First-principles data

first intermediate in the aqueous cleavage of the Y-O bond of YF2(H2O)-OY(OH)2(H2O) (a cluster model of Y2O3) by F⁻, 3 further explicit waters, etchant at 1 mol/L, a path on which the metal first binds the new group; at this point: with the bond whole and a new group other than water on the metal by B3LYP-D4/C-PCM -> distance between the central Y and the leaving O 2.314 Å
TS1 for Y-O cleavage of YCl2(H2O)-OY(OH)2(H2O) (Y2O3 cluster model) by HF + H3O⁺ in aqueous solution, 3 further explicit waters, etchant at 1 mol/L, its parts already together, a path on which the metal first binds the new group; at this point: Y-F forms by B3LYP-D4/C-PCM -> distance between the central Y and the leaving O 2.249 Å, absolute value of the imaginary frequency 93 cm^-1, interatomic distance r(Y-F) for the developing bond 3.045 Å, entering group–reaction centre–leaving group angle 76 deg
second intermediate in the aqueous cleavage of the Y-O bond of Y(OH)2(H2O)-OSi(OH)3 (a cluster model of a silicate of Y) by F⁻, 3 further explicit waters, etchant at 1 mol/L, a path on which the metal first binds the new group; at this point: with the bond whole and a new group other than water on the metal by B3LYP-D4/C-PCM -> distance between the central Y and the leaving O 2.485 Å, d(Y–F) of the new bond 2.113 Å, angle between the newly formed bond and the leaving-group bond 172 deg
gaseous Y(OMe)3⁻, doublet, anion of: trimethoxoyttrium by ωB97X-D3(BJ) -> centre-to-ligand Y–O distance 2.067 Å, O–Y–O valence angle 111 deg
first intermediate in the aqueous cleavage of the Y-O bond of Y(OH)2(H2O)-OSi(OH)3 (a cluster model of a silicate of Y) by H2O2 (keeping its O-O bond), 3 further explicit waters, etchant at 1 mol/L, a path on which the metal first binds the new group; at this point: with the bond whole and a new group other than water on the metal by B3LYP-D4/C-PCM -> distance between the central Y and the leaving O 2.214 Å
the second intermediate in the aqueous cleavage of the Y-O bond of Y(OH)2(H2O)-OY(OH)2(H2O) (a cluster model of Y2O3) by HF2⁻, 3 further explicit waters, etchant at 1 mol/L, a path on which the metal first binds the new group; at this point: with the bond whole and a new group other than water on the metal by B3LYP-D4/C-PCM -> distance between the central Y and the leaving O 2.303 Å